First-principles data

Crystal, Space group, Case, Method, Remark, Result
Nb5Pt4Cu, "P4/mmm, #123", -, hybrid DFT (HSE06), doubtful: it includes the strain energy of another functional's geometry, ΔEf -0.58 eV per atom
Au5Ag4In2, "Pbam, #55", -, TASK, -, calculated band-gap energy 0.00 eV
HfFe4Al, F-43m, "neutral Hf-on-Al antisite, 24-atom cell, from the pure elements", DFT (r2SCAN), doubtful, formation enthalpy -0.38 eV
Y3Sc2, -, "thin (001)-oriented layer, about 8 Å thick ({11-21} on the underlying hexagonal axes), with La for the outermost Sc", DFT (r2SCAN), -, mean density of states in a window of roughly ±0.2 eV centred on EF 1.624 states/eV per atom
Hf2GaC, "R-3m, #166", "(11-20)-oriented surface, 9.8 Å film", hybrid DFT (HSE06), -, mean density of states in a window of roughly ±0.2 eV centred on EF 0.404 states/eV per atom
Rh3CuGa4, "I4/mmm, #139", "(100)-oriented surface, 6.0 Å film", MACE-MPA-0 (machine-learned potential), doubtful, γ_surf 0.95 J m⁻²
KCo2Se2, "I4/mmm, #139", -, DFT (r2SCAN), doubtful: it relaxed to a cell whose proportions differ from the given one's by over 8%, polycrystalline transverse sound velocity 2.155 km s⁻¹; θD from elastic constants 259.4 K
Ti2V2GeSi, "P4mm, #99", "Nb-for-vanadium substitution, 1 in 8", DFT (r2SCAN), -, mean density of states in a window of roughly ±0.4 eV centred on EF 0.553 states/eV per atom